1. a-SiO2 surface at a coverage of 4.1 OH/nm², band of the Hf-Cl stretch of Cl bonded to Hf (mixed with the torsion of OH bonded to Si; 2 modes per cell) at the reacting site after the step O-H* + HfCl4 → O-HfCl3* + HCl, simulation cell of 1.5 nm²: rev-vdW-DF2 (remark: such values missed their lab check in r2SCAN+rVV10; one small patch, and a learned potential made the glass; the product may have lower forms; less sure, as it couples to atoms that were held) intensity-weighted centroid of the harmonic frequencies 381 cm-1